r2SCAN meta-GGA gives B-doped wurtzite AlN with B on 16.7% of cation sites (zero pressure, one Al$_{40}$B$_8$N$_{48}$ SQS) a static permittivity perpendicular to c (at fixed strain) of 8.73 and a static permittivity along c (at fixed strain) of 10.12.
DFT-LDA gives B-doped wurtzite GaN with B on 16.7% of cation sites ((0001) film, 0% biaxial strain, one Ga$_{40}$B$_8$N$_{48}$ SQS) (remark: not checked against measurements) a static permittivity perpendicular to c (at fixed strain) of 9.99 and a static permittivity along c (at fixed strain) of 13.45.
DFT-LDA gives wurtzite Al0.67Sc0.33N with Ga on 16.7% of the cation sites ((0001) film at -1% biaxial strain, one quasi-random Al24Sc16Ga8N48 cell) (remark: not checked against measurements) a static permittivity perpendicular to c (at fixed strain) of 9.98 and a static permittivity along c (at fixed strain) of 12.87.
DFT-LDA predicts that B-doped wurtzite GaN with B on 8.33% of cation sites ((0001) film, +1% biaxial strain, one Ga$_{44}$B$_4$N$_{48}$ SQS) (remark: not checked against measurements) has a static permittivity perpendicular to c (at fixed strain) of 10.16 and a static permittivity along c (at fixed strain) of 11.02.
r²SCAN+rVV10 predicts that wurtzite ZnO with uncompensated vacancies on 6.25% of the O sites (stress-free, Zn48O45 cell) (remark: not checked against measurements) has a static permittivity perpendicular to c (at fixed strain) of 9.47 and a static permittivity along c (at fixed strain) of 10.24.
r2SCAN meta-GGA predicts that wurtzite Al$_{0.75}$Sc$_{0.25}$N alloyed with Mg and Si at 4.17% and 4.17% of the cation sites, respectively (zero pressure, one Al$_{32}$Sc$_{12}$Si$_2$Mg$_2$N$_{48}$ SQS) has a static permittivity perpendicular to c (at fixed strain) of 9.16 and a static permittivity along c (at fixed strain) of 12.18.
r2SCAN meta-GGA predicts that wurtzite GaN with Mg on 16.7% of the cation sites and Zr on 16.7% of the cation sites (stress-free, one quasi-random Ga32Mg8Zr8N48 cell) (remark: not checked against measurements) has a static permittivity perpendicular to c (at fixed strain) of 10.77 and a static permittivity along c (at fixed strain) of 13.47.
DFT (PBEsol) gives Y-doped wurtzite GaN with Y on 33.3% of cation sites ((0001) film, -2% biaxial strain, one Ga$_{32}$Y$_{16}$N$_{48}$ SQS) (remark: not checked against measurements) a static permittivity perpendicular to c (at fixed strain) of 12.02 and a static permittivity along c (at fixed strain) of 14.35.
DFT (PBEsol) gives B-doped wurtzite Al$_{0.75}$Sc$_{0.25}$N with B on 8.33% of cation sites ((0001) film, 0% biaxial strain, one Al$_{32}$Sc$_{12}$B$_4$N$_{48}$ SQS) (remark: not checked against measurements) a static permittivity perpendicular to c (at fixed strain) of 10.40 and a static permittivity along c (at fixed strain) of 13.02.
r2SCAN meta-GGA predicts that wurtzite-structure Al$_{0.75}$Sc$_{0.25}$N with 6.25% cation-site occupancy by hafnium and 2.08% charge-compensating metal-site vacancies ((0001) film, +2% biaxial strain, one Al$_{32}$Sc$_{12}$Hf$_3$N$_{48}$ SQS) (remark: not checked against measurements) has a static permittivity perpendicular to c (at fixed strain) of 9.81 and a static permittivity along c (at fixed strain) of 16.48.
DFT (PBEsol) predicts that wurtzite GaN alloyed with Sr and Ti at 12.5% and 12.5% of the cation sites, respectively (zero pressure, one Ga$_{36}$Sr$_6$Ti$_6$N$_{48}$ SQS) (remark: not checked against measurements) has a static permittivity perpendicular to c (at fixed strain) of 12.73 and a static permittivity along c (at fixed strain) of 14.41.
r2SCAN meta-GGA predicts that Lu-doped wurtzite AlN with Lu on 8.33% of cation sites (zero pressure, one Al$_{44}$Lu$_4$N$_{48}$ SQS) has a static permittivity perpendicular to c (at fixed strain) of 8.20 and a static permittivity along c (at fixed strain) of 9.95.
r2SCAN meta-GGA predicts that wurtzite AlN alloyed with Mg and Zr at 16.7% and 16.7% of the cation sites, respectively ((0001) film, -1% biaxial strain, one Al$_{32}$Mg$_8$Zr$_8$N$_{48}$ SQS) (remark: not checked against measurements) has a static permittivity perpendicular to c (at fixed strain) of 9.38 and a static permittivity along c (at fixed strain) of 12.27.
r2SCAN meta-GGA predicts that B-doped wurtzite Al$_{0.67}$Sc$_{0.33}$N with B on 2.08% of cation sites (zero pressure, one Al$_{31}$Sc$_{16}$BN$_{48}$ SQS) has a static permittivity perpendicular to c (at fixed strain) of 9.59 and a static permittivity along c (at fixed strain) of 13.73.
HSE06 hybrid DFT predicts that wurtzite AlN alloyed with Be and Zr at 16.7% and 16.7% of the cation sites, respectively (zero pressure, one Al$_{32}$Be$_8$Zr$_8$N$_{48}$ SQS) has a static permittivity perpendicular to c (at fixed strain) of 10.70 and a static permittivity along c (at fixed strain) of 15.21.
r2SCAN meta-GGA predicts that B4 Al$_{0.83}$Sc$_{0.17}$N with 2.08% cation deficiency and 2.08% nitrogen deficiency in the form of charge-compensating vacancies (zero pressure, one Al$_{39}$Sc$_8$N$_{47}$ SQS) has a static permittivity perpendicular to c (at fixed strain) of 8.87 and a static permittivity along c (at fixed strain) of 11.44.